According to HSE06-D3(BJ)//r2SCAN+rVV10, the reaction Y* + SiCl4(g) → [1 Si in Y's place, with 1 Cl adsorbed]* + YCl3(g) at a top Y atom (originally bonded to 5 O) on (111)-oriented bixbyite Y2O3 with a clean surface (simulation cell with a 1.94 nm² cross-section parallel to the surface) (remark: not checked against measurements) has an energy of reaction for the conversion of -1.82 eV.
At the LAK on r2SCAN geometries level, an In atom (neighbours O at 2.14, 2.15, 2.15, 2.15, 2.19 and 2.23 Å; nearest metal Zn at 2.88 Å; 4.49 Å from the defect) at interstitial H (charge 0; as H on metal; nearest metals Zn at 1.7 Å, In at 2.1 Å, Zn at 3.0 Å, Zn at 3.3 Å and In at 3.4 Å) in amorphous In-Zn-O with In:Zn = 2:1 (remark: a learned potential made the glass; the structure isn't a minimum in HSE06; the isotropic part lacks core polarization; this form is never the stable one in HSE06) shows an isotropic hyperfine parameter a for In-115 of -28.4 MHz, a ¹¹⁵In A-tensor principal value (smallest by absolute value) of -26.0 MHz, a principal ¹¹⁵In hyperfine coupling constant of intermediate magnitude of -29.5 MHz and a ¹¹⁵In A-tensor principal value (largest by absolute value) of -29.8 MHz.
At the rev-vdW-DF2 level, CH3C(O)CC(CH3)O* → CH3C(C)O* + CH3CO* on Ru/Si-terminated RuSi(110) with the CsCl structure shows a r‡(C–C), breaking bond of 2.08 Å, a magnitude of the TS imaginary frequency with the slab atoms held fixed of 154 cm⁻¹, a q_Bader(ads) at the TS of -2.35 e and a zero-point energy correction to the forward activation energy of -0.09 eV.
According to transition-state theory on optB88-vdW//r2SCAN+rVV10, the reaction O-H* + Ru(acac)3 → O-Ru(acac)2* + Hacac (Ru(acac)3 = tris(acetylacetonato)ruthenium) at a full inhibitor layer of acetic acid (bound by AcOH + OH* → C2H3O2* + H2O; 3.4 per nm²) on amorphous SiO2 surface with an OH density of 4.1 nm⁻² (1.45 nm² slab cell, gas phase at 10 Pa) (remark: not checked against measurements; an unconfirmed saddle; crowded by its periodic images; one patch of a glass that a learned potential made; the slab has a lower form; with estimated vibrations) has an Arrhenius activation energy of the reaction from the adsorbed state at 250 °C of 2.46 eV and a log10(k/s⁻¹) from the adsorbed state at 250 °C of -13.2.
According to DFT-r2SCAN, He migration by the interstitial mechanism in wurtzite ZnO (P63mc) (path: the lowest for long-range travel along one line, charge 0) (remark: not checked against measurements) has an energy barrier to migration with the cell volume changed hydrostatically by -1.5% of 0.953 eV, an energy barrier to migration with the cell volume changed hydrostatically by +1.5% of 0.903 eV, a migration energy at -2% biaxial strain in the (001) plane of 1.069 eV, a migration energy at +2% biaxial strain in the (001) plane of 0.791 eV, a migration energy at -1% strain under uniaxial stress along [100] of 0.947 eV and a migration energy at +1% strain under uniaxial stress along [100] of 0.910 eV.
According to HSE06-D3(BJ)//r2SCAN+rVV10 with a ωB97M-V cluster correction, the etch step (*Ge)(*Si)SiCl2 + HCl(g) → (*Si)SiCl3 + *GeH (HCl breaking the Si-Ge back bond; once the site has reacted with 1 Cl2) on Si0.5Ge0.5(100)-2×1 capped with one Cl per dimer atom (simulation cell with a 1.22 nm² cross-section parallel to the surface) (remark: r2SCAN+rVV10 missed its lab check on barriers; a lower path may exist; includes the strain of a crowded layer; one random arrangement of the alloy) has an activation energy from the adsorbed state of 2.14 eV, a TS energy relative to separated reactants of 1.96 eV and a max_(i<j) (Ej − Ei) along the reaction path of 2.14 eV.
At the ωB97M-V//ωB97X-D3(BJ) level, the dissociation of POCl2⁻ into POCl⁻ and Cl in the gas phase (remark: not checked against measurements) shows an energy change on dissociation at 0 K of 4.00 eV.
At the CCSD(T)//ωB97X-D3(BJ) level, the SiBrI2⁺ + H + 2e⁻ channel in electron ionization of gaseous SiHBrI2 (remark: not checked against measurements) shows a thermochemical threshold Eth(0 K) of 10.92 eV.
According to r2SCAN+rVV10, the polar Pca2₁ phase of HfO2 with 6.25 cat.% Si ((001)-oriented film, ε = +1% (biaxial), one Hf30Si2O64 special quasirandom structure, monodomain, x1 along the long cell axis, x3 along P referenced to fluorite) (remark: not checked against measurements; the polar phase is strongly distorted) has an effective piezoelectric coefficient d33,f of a clamped film along the film normal of -4.99 pm/V.
At the a mean-field microkinetic model on optB88-vdW//rev-vdW-DF2 (worse than guessing on published processes) level, thermal ALD of Mo on Mo(110) from Mo(C6H6)(CO)3, then CH3CH2I, then H2 (doses: 10 Pa for 2 s then 100 Pa for 10 s then 100 Pa for 10 s, with 5 s purges) (remark: this model missed its lab check; the model has no sink for the precursor's carbon, so any that stays limits growth; no growth of Mo, with solid C favoured; that may be false, as this functional puts deposition too far uphill; the lack of growth may be false, as a ligand can't leave in the model) shows a net Mo atom uptake per ALD cycle at 100 °C of 0.00 atoms/nm².
According to harmonic transition-state theory on r2SCAN+rVV10//rev-vdW-DF2, H transfer from adsorbed CH4 to the Si/Ti-terminated C54-TiSi2(131) surface (unit cell with a < b < c) to give CH3* and H* (remark: the same calculation in rev-vdW-DF2 missed its lab check on barriers) has a log10(kf/s⁻¹) at 200 °C of 3.2, a log10(kf/s⁻¹) at 300 °C of 4.8, a log10(kf/s⁻¹) at 400 °C of 5.9, a log10(k_rev/s⁻¹) at 300 °C, per site at unit coverages of 8.3 and a log10 of the reactive uptake coefficient per gas-surface collision at T = 300 °C of -5.2.
At the binary-encounter-Bethe (BEB) theory on Hartree-Fock orbitals with an ωB97M-V threshold level, gaseous Ti(NEtMe) (name: (ethylmethylamido)titanium) (remark: not checked against measurements; Hartree-Fock's electronic state may differ from DFT's; a ground state's spin is unsure) shows a total EI cross section (50 eV) of 14.6 Å², a total EI cross section (70 eV) of 15.1 Å², a total EI cross section (100 eV) of 14.6 Å², a total EI cross section (200 eV) of 11.5 Å², a total EI cross section (500 eV) of 6.73 Å² and a total EI cross section (1000 eV) of 4.09 Å².
According to HSE06-D3(BJ)//r2SCAN+rVV10, bis(ethylcyclopentadienyl)ruthenium adsorbed on a full inhibitor layer of butanethiol (bound by BuSH + OH* → C4H9S* + H2O; 2.7 per nm²) on amorphous TiO2 with 4.1 OH per nm² (1.46 nm² cell) (remark: not checked against measurements; one patch of a glass that a learned potential made) has an adsorption energy of the intact molecule, negative when bound of -0.93 eV.
According to RPBE//rev-vdW-DF2, IrCl(CO)3* + AlI3* -> Ir(CO)3* + AlClI3* on Al/Ir-terminated IrAl (110) (remark: this method puts whole depositions too far uphill; a bond is so stretched that an adsorbate may be little more than its pieces) has a ΔE_rxn (species adsorbed separately) of -0.91 eV.
According to BEEF-vdW on rescaled rev-vdW-DF2 geometries, Ge in place of one Si atom in the top plane of the Si-terminated hexagonal MoSi2(10-11) surface (remark: the same calculation in rev-vdW-DF2 missed its lab check on pure metals) has a substitution energy of Ge for Si relative to bulk Ge and bulk Si of -0.27 eV and a solute segregation energy (zero at the corresponding site 4.5 Å deep, negative where this site is more stable) of -1.01 eV.
At the r2SCAN + a Boltzmann size-effect model level, S-phase MgCuAl2 (no grain boundaries, completely diffuse surface scattering, orientation average) (remark: not checked against measurements; its bulk resistivity comes from a calculation that missed its lab check) shows a square-wire resistivity at 295 K and 5 nm linewidth of 32.1 μΩ·cm, a square-wire resistivity at 295 K and 10 nm linewidth of 19.4 μΩ·cm, a square-wire resistivity at 295 K and 20 nm linewidth of 12.8 μΩ·cm and a square-wire resistivity at 295 K and 50 nm linewidth of 8.89 μΩ·cm.